| formula | space group | case | functional | remark | result |
|---|---|---|---|---|---|
| TiInF6 | R-3 | - | SevenNet-l3i5 (machine-learned potential) | doubtful: it relaxed to a cell whose proportions differ from the given one's by over 8% | lowest optical phonon at the zone centre (negative if imaginary) 27.38 cm⁻¹ |
| NbHfAgC | P2/m | - | DFT (PBEsol) | - | lowest optical phonon at the zone centre (negative if imaginary) 48.69 cm⁻¹ |
| SmMnGa | P4/nmm | - | MACE-MPA-0 (machine-learned potential) | - | lowest optical phonon at the zone centre (negative if imaginary) 64.41 cm⁻¹ |
| Lu4AgLi3S8 | P-3m1 | - | PET-OMat-S (machine-learned potential) | - | lowest optical phonon at the zone centre (negative if imaginary) 26.02 cm⁻¹ |
| Au4Ti | Pnma | - | PET-MAD-S 1.6 (machine-learned potential) | - | lowest optical phonon at the zone centre (negative if imaginary) 29.99 cm⁻¹ |
| Zn5SnS2Se4 | C2/m | - | PET-MAD-S 1.6 (machine-learned potential) | - | lowest optical phonon at the zone centre (negative if imaginary) -63.64 cm⁻¹ |
| Ta4Li3CsO12 | Im-3 | - | DFT (PBEsol) | - | lowest optical phonon at the zone centre (negative if imaginary) -30.31 cm⁻¹; mean electronic relative permittivity 5.861; long-wavelength refractive index (mean over directions) 2.421; birefringence (extraordinary less ordinary index) 0.000 |
| HfLaP2 | R-3m | - | DFT (r2SCAN) | - | lowest optical phonon at the zone centre (negative if imaginary) 102.8 cm⁻¹ |
| BaTeSe2 | P4mm | - | PET-OMat-S (machine-learned potential) | - | lowest optical phonon at the zone centre (negative if imaginary) 24.43 cm⁻¹ |
| Cu3SrGe4O12 | Im-3 | - | MACE-MPA-0 (machine-learned potential) | - | lowest optical phonon at the zone centre (negative if imaginary) 128.5 cm⁻¹ |
| Ga3Co2Mn | P4/mmm | - | DFT (PBEsol) | - | lowest optical phonon at the zone centre (negative if imaginary) 116.3 cm⁻¹ |
| 5H-CrBaO3 | - | - | SevenNet-0 (machine-learned potential) | not the ground state | lowest optical phonon at the zone centre (negative if imaginary) -69.57 cm⁻¹ |
| HgLi2GeTe2S2 | C2 | - | PET-OMAD-S+D3(BJ) (machine-learned potential) | - | lowest optical phonon at the zone centre (negative if imaginary) 35.28 cm⁻¹ |
| WV4 | I4/m | - | hybrid DFT (HSE06) | - | lowest optical phonon at the zone centre (negative if imaginary) 167.4 cm⁻¹ |
| NaCsGeF6 | P312 | - | DFT (PBEsol) | - | lowest optical phonon at the zone centre (negative if imaginary) 45.11 cm⁻¹; mean electronic relative permittivity 1.901; long-wavelength refractive index (mean over directions) 1.379; birefringence (extraordinary less ordinary index) 0.007 |
| ZnPbTe2 | R3m | biaxially strained by +1% in the (0001) plane | r2SCAN+D3(BJ) | - | lowest optical phonon at the zone centre (negative if imaginary) 24.89 cm⁻¹ |
| Pb2Cu2Ce | I4/mmm | - | PET-OMat-S (machine-learned potential) | - | lowest optical phonon at the zone centre (negative if imaginary) -54.07 cm⁻¹ |
| Al2CoRu2Nb | Pmma | - | SevenNet-0 (machine-learned potential) | - | lowest optical phonon at the zone centre (negative if imaginary) 35.51 cm⁻¹ |
| Al8P5Bi3 | Amm2 | - | PET-OMat-S (machine-learned potential) | - | lowest optical phonon at the zone centre (negative if imaginary) 32.66 cm⁻¹ |
| Ga3Pt4HfSr2 | P-4m2 | - | SevenNet-l3i5 (machine-learned potential) | - | lowest optical phonon at the zone centre (negative if imaginary) 39.47 cm⁻¹ |
| AlIn5N4P2 | P3m1 | - | PET-OMat-S (machine-learned potential) | - | lowest optical phonon at the zone centre (negative if imaginary) 29.71 cm⁻¹ |
| Na2SnBr4 | Cmmm | - | DFT (PBEsol) | - | lowest optical phonon at the zone centre (negative if imaginary) 38.28 cm⁻¹ |
| Al8P4As3Sb | P3m1 | - | GFN1-xTB (tight binding) | - | lowest optical phonon at the zone centre (negative if imaginary) 12.50 cm⁻¹ |
| Ir2Mo5Nb | P-4m2 | - | SevenNet-l3i5 (machine-learned potential) | - | lowest optical phonon at the zone centre (negative if imaginary) 75.52 cm⁻¹ |
| Sn2HgPbSeS3 | Cm | - | PET-OMat-S (machine-learned potential) | - | lowest optical phonon at the zone centre (negative if imaginary) -55.28 cm⁻¹ |
| Li4CaP2 | Cmmm | - | PET-MAD-S 1.6 (machine-learned potential) | - | lowest optical phonon at the zone centre (negative if imaginary) 130.2 cm⁻¹ |
| PtRu | P4/mmm | - | PET-OMAD-S (machine-learned potential) | - | lowest optical phonon at the zone centre (negative if imaginary) 163.4 cm⁻¹ |
| Ge7S6Se | R-3 | - | PET-MAD-S 1.6 (machine-learned potential) | - | lowest optical phonon at the zone centre (negative if imaginary) 59.84 cm⁻¹ |
| Ag2Pd3Sb | Cmmm | - | PET-OMat-S (machine-learned potential) | - | lowest optical phonon at the zone centre (negative if imaginary) 77.43 cm⁻¹ |
| HfRh4Cu2Si | P4/mmm | - | hybrid DFT (HSE06) | - | lowest optical phonon at the zone centre (negative if imaginary) 111.7 cm⁻¹ |
| PdFe2B2 | P4/mbm | - | DFT-LDA | - | lowest optical phonon at the zone centre (negative if imaginary) -47.72 cm⁻¹ |
| Co8MoNb2Ta | P3m1 | - | MACE-MPA-0 (machine-learned potential) | - | lowest optical phonon at the zone centre (negative if imaginary) 75.55 cm⁻¹ |